First-principles data

## AgMoO$_{3}$F (space group #11), n-type conduction
HSE06+SOC results
Seebeck coefficient at 900 K (doping 1e+18 per cm³): -797 μV/K
Seebeck coefficient at 900 K (doping 1e+19 per cm³): -599 μV/K
Seebeck coefficient at 900 K (doping 1e+20 per cm³): -401 μV/K
Seebeck coefficient at 900 K (doping 1e+21 per cm³): -212 μV/K

## Sr8CaP6 (space group R-3), electrons
r²SCAN+SOC results
remark: The undoped crystal's own electrons and holes change the coefficient by 10 μV/K or more up to 10¹⁸ per cm³ at 900 K, and the second set's often at heavier doping and lower temperature too. Those values hang on the gap, and on giving electrons and holes the same relaxation time. r2SCAN usually makes a gap too narrow. HSE06 gives these bands a gap of 1.23 eV
Seebeck coefficient at 900 K (doping 1e+18 per cm³): -525 μV/K
Seebeck coefficient at 900 K (doping 1e+19 per cm³): -400 μV/K
Seebeck coefficient at 900 K (doping 1e+20 per cm³): -212 μV/K
Seebeck coefficient at 900 K (doping 1e+21 per cm³): -70 μV/K

## La5B4N9 (space group Pbcm), holes
r²SCAN+SOC results
Seebeck coefficient at 900 K (doping 1e+18 per cm³): 717 μV/K
Seebeck coefficient at 900 K (doping 1e+19 per cm³): 521 μV/K
Seebeck coefficient at 900 K (doping 1e+20 per cm³): 323 μV/K
Seebeck coefficient at 900 K (doping 1e+21 per cm³): 125 μV/K

## pyrite-type MgTe$_{2}$, hole carriers
HSE06+SOC results
Seebeck coefficient at 900 K (doping 1e+18 per cm³): 711 μV/K
Seebeck coefficient at 900 K (doping 1e+19 per cm³): 513 μV/K
Seebeck coefficient at 900 K (doping 1e+20 per cm³): 315 μV/K
Seebeck coefficient at 900 K (doping 1e+21 per cm³): 123 μV/K

## α-Bi$_{2}$Ti$_{4}$O$_{11}$, hole carriers
r²SCAN+SOC results
Seebeck coefficient at 900 K (doping 1e+18 per cm³): 749 μV/K
Seebeck coefficient at 900 K (doping 1e+19 per cm³): 551 μV/K
Seebeck coefficient at 900 K (doping 1e+20 per cm³): 353 μV/K
Seebeck coefficient at 900 K (doping 1e+21 per cm³): 163 μV/K

## HgCdS$_{2}$ (space group #115), n-type conduction
r²SCAN+SOC results
remark: The undoped crystal's own electrons and holes change the coefficient by 10 μV/K or more up to 10¹⁸ per cm³ at 900 K, and the second set's often at heavier doping and lower temperature too. Those values hang on the gap, and on giving electrons and holes the same relaxation time. r2SCAN usually makes a gap too narrow. HSE06 gives these bands a gap of 1.22 eV
Seebeck coefficient at 900 K (doping 1e+18 per cm³): -282 μV/K
Seebeck coefficient at 900 K (doping 1e+19 per cm³): -167 μV/K
Seebeck coefficient at 900 K (doping 1e+20 per cm³): -64 μV/K

## Bi$_{2}$MgPtO$_{6}$ (space group #14), hole carriers
r²SCAN+SOC results
Seebeck coefficient at 900 K (doping 1e+18 per cm³): 807 μV/K
Seebeck coefficient at 900 K (doping 1e+19 per cm³): 610 μV/K
Seebeck coefficient at 900 K (doping 1e+20 per cm³): 412 μV/K
Seebeck coefficient at 900 K (doping 1e+21 per cm³): 218 μV/K

## Bi$_{2}$MoO$_{6}$ (space group #64), n-type conduction
HSE06+SOC results
Seebeck coefficient at 900 K (doping 1e+18 per cm³): -494 μV/K
Seebeck coefficient at 900 K (doping 1e+19 per cm³): -359 μV/K
Seebeck coefficient at 900 K (doping 1e+20 per cm³): -164 μV/K